Computed values

r2SCAN+rVV10 predicts that CaReBr6 (calcium rhenium bromide) (R-3, rhombohedral) has an electrons per atom (filled shells, Re 5d) of 5.1, a band centre from the valence band top (filled shells, Re 5d) of -2.91 eV, an electrons per atom (filled shells, Br 4p) of 5.4 and a band centre from the valence band top (filled shells, Br 4p) of -2.38 eV.
DFT (r2SCAN) predicts that Zr6TaIn5 (Cmmm) has an electrons per atom (filled shells, In 5p) of 2.3 and a band centre from the Fermi level (filled shells, In 5p) of -2.56 eV.